Calculated properties

With r2SCAN+U, we obtain for La2NiAlO6 (C2/m) an effective density of states in the valence band at room temperature of 1.3e+20 per cm³, an energy offset ΔE to the next same-spin valence band of 0.32 eV and a depth of the opposite-spin valence-band top below the VBM of 0.43 eV.